DFT results

Formula; System; Method; Remark; Activation barrier with respect to the separately adsorbed reactants [eV]
reaction Rh(EtCp)(cod)* + O* → Rh(cod)* + cyclo[C(CH2CH3)(O)CHCHCHCH]* on Rh(111); cod: 1,5-cyclooctadiene; r2SCAN+rVV10//rev-vdW-DF2; "the same calculation in rev-vdW-DF2 missed its lab check; the path may rise further; only an estimate, as no saddle converged; the slab's lower magnetic state isn't used"; 0.70
reaction of adsorbed Rh(CH₂CHCH₂) with adsorbed H to give adsorbed Rh and adsorbed CH₃CHCH₂ on Al/Rh-terminated RhAl(110); -; optB88-vdW//rev-vdW-DF2; "the same calculation in rev-vdW-DF2 missed its lab check; the saddle is only one stage's, and another may be higher; DFT didn't follow the whole path"; 0.67
the reaction cyclo[C(CH)CCCCHCH]* + O* → cyclo[C(C)CCCCHCH]* + OH* on Ru(10-15); -; RPBE//rev-vdW-DF2; -; 1.77
MoO₂(CH₃)Cl* + H* → MoO₂Cl* + CH₄* on Mo(110); -; rev-vdW-DF2; "this method missed its lab check; the saddle is only one stage's, and another may be higher; DFT didn't follow the whole path"; 0.97
surface reaction of acac ligands with adsorbed HCOOH to adsorbed Hacac and HCOO on Ni(111); Hacac: acetylacetone (enol), acac: acetylacetonate; RPBE//rev-vdW-DF2; -; 0.30
the reaction Ta(CH3O)2N* + H* → Ta(CH3O)N* + CH3OH* on N-terminated ε-TaN(10-11); -; rev-vdW-DF2; "this method missed its lab check; the saddle is only one stage's, and another may be higher; DFT didn't follow the whole path"; 2.44
CCCHCCHO* + O* → CCCHCCO* + OH* on Cu(111); -; r2SCAN+rVV10//rev-vdW-DF2; the same calculation in rev-vdW-DF2 missed its lab check; 1.31
reaction Ir(acac)(CO)2* + O* → Ir(CH3C(O)CC(CH3)O)(CO)2* + OH* on Ir(111) precovered with 5.0 O per nm²; 1.61 nm² cell, acac: acetylacetonate; rev-vdW-DF2; this method missed its lab check on clean surfaces' barriers; 1.78
reaction Ti(N(CH3)2)2Cl* + AlH3Cl* → TiH(N(CH3)2)2Cl* + AlH2Cl* on Al-terminated Al3Ti(110); -; RPBE//rev-vdW-DF2; -; 0.49
SiCl* + H* → HCl* + Si* on the silicon-terminated (112) surface of tetragonal MoSi₂; -; rev-vdW-DF2; "this method missed its lab check; the surface itself rearranges"; 1.51
step Ta(C₂H₅)F₄* + H* → TaF₄* + C₂H₆* on Al₃Ta(110) with Al termination; -; r2SCAN+rVV10//rev-vdW-DF2; "the same calculation in rev-vdW-DF2 missed its lab check; a lower minimum lies just before the saddle"; 0.45